Simulation summary

Calculations on the (100) facet of tetragonal RuRh₈ (space group #139) (16.0 Å slab) with HSE06 (remark: doubtful: it includes the strain energy of another functional's geometry) yield a surface energy σ of 2.64 J/m².

Calculations on the (111) surface of UN2 (space group Fm-3m) (9.0 Å film) with r2SCAN yield a surface energy σ of 1.20 J/m².

With HSE06, we obtain for the (11-20) facet of rhombohedral HgGa₄P₄Se (space group #160) (3.9 Å slab) a surface energy σ of 0.45 J/m².

Calculations on the (11-20) facet of trigonal NiCu₅ (space group #164) (6.3 Å slab) with MACE-MPA-0 (machine-learned potential) yield a surface energy σ of 1.68 J/m².

With r2SCAN, we obtain for the (001) facet of orthorhombic perovskite calcium ruthenium trioxide (5.3 Å slab) a surface energy σ of 1.39 J/m².

With SCAN+rVV10, we obtain for the (11-20) surface of CsSrBr3 (space group R3c) (16.7 Å film) (remark: doubtful: it includes the strain energy of another functional's geometry) a surface energy σ of 0.28 J/m².

Calculations on the (010) facet of orthorhombic ScTa₂Ru (space group #71) (9.0 Å slab) with HSE06 (remark: doubtful: it includes the strain energy of another functional's geometry) yield a surface energy σ of 2.22 J/m².

With r2SCAN, we obtain for the (100) facet of orthorhombic AgInBi (space group #71) (8.3 Å slab) a surface energy σ of 0.57 J/m².

Calculations on the (010) facet of orthorhombic WRuCu₂Al₆ (space group #38) (6.4 Å slab) with SOGGA (remark: doubtful: it includes the strain energy of another functional's geometry) yield a surface energy σ of 1.68 J/m².

With TM, we obtain for the (101) surface of MgZrN2 (space group I41/amd) (8.0 Å film) (remark: doubtful: it includes the strain energy of another functional's geometry) a surface energy σ of 1.78 J/m².

Calculations on the (100) facet of tetragonal MgZn₂Se₃ (space group #119) (10.1 Å slab) with PET-OMat-S (machine-learned potential) yield a surface energy σ of 0.35 J/m².

With LDA, we obtain for the (101) facet of tetragonal MoIr (space group #123) (8.9 Å slab) (remark: doubtful: it includes the strain energy of another functional's geometry) a surface energy σ of 2.93 J/m².

With PET-OMat-S (machine-learned potential), we obtain for the (0001) facet of rhombohedral PtAg (space group #166) (9.4 Å slab) a surface energy σ of 0.94 J/m².

Calculations on the (100) facet of tetragonal Ru₂NiCuAl₄ (space group #107) (6.0 Å slab) with r²SCAN+rVV10 (remark: doubtful: it includes the strain energy of another functional's geometry) yield a surface energy σ of 2.35 J/m².

Calculations on the (010) facet of monoclinic Pt₂GeSi₂ (space group #11) (5.4 Å slab) with HSE06 (remark: doubtful: it includes the strain energy of another functional's geometry) yield a surface energy σ of 1.35 J/m².

With r2SCAN, we obtain for the (11-20) facet of trigonal Sr₆Pt₂Au (space group #162) (3.7 Å slab) a surface energy σ of 0.65 J/m².

Calculations on the (11-20) facet of hexagonal Y₄SnC₂Bi (space group #187) (5.4 Å slab) with MACE-MPA-0 (machine-learned potential) yield a surface energy σ of 1.04 J/m².

Calculations on the (001) facet of orthorhombic Rh₂B (space group #58) (6.3 Å slab) with PBEsol yield a surface energy σ of 2.86 J/m².

Calculations on the (101) facet of tetragonal NbSn₂ (space group #140) (6.5 Å slab) with LDA (remark: doubtful: it includes the strain energy of another functional's geometry) yield a surface energy σ of 1.32 J/m².

With PBEsol, we obtain for the (11-20) facet of rhombohedral Fe₃Co₂Ni₂ (space group #160) (4.9 Å slab) a surface energy σ of 2.69 J/m².

Calculations on the (001) facet of orthorhombic Mg₄YAg (space group #51) (15.3 Å slab) with r2SCAN yield a surface energy σ of 1.00 J/m².

With r2SCAN, we obtain for the (11-20) facet of rhombohedral Ru₂Ni₂Cu₃ (space group #160) (6.4 Å slab) (remark: doubtful) a surface energy σ of 2.23 J/m².

With optPBE-vdW, we obtain for the (110) facet of monoclinic TiTa₂Te₄ (space group #12) (6.9 Å slab) (remark: doubtful: it includes the strain energy of another functional's geometry) a surface energy σ of 0.73 J/m².

Calculations on the (100) facet of tetragonal LuFe₂Si₂ (space group #139) (5.8 Å slab) with r2SCAN (remark: doubtful) yield a surface energy σ of 2.10 J/m².